First-principles data

α-quartz GeO2, Zn_Ge defect by DD-RSH-CAM (remark: this charge state isn't settled) → Zn–O nearest-neighbour bond length for charge 0 1.81 Å, Zn off-site displacement, q = 0 0.50 Å
cubic perovskite SrTiO3, Zn_Ti defect by HSE06 (remark: this charge state isn't settled) → Zn–O nearest-neighbour bond length for charge +2 1.92 Å, Zn off-site displacement, q = +2 0.20 Å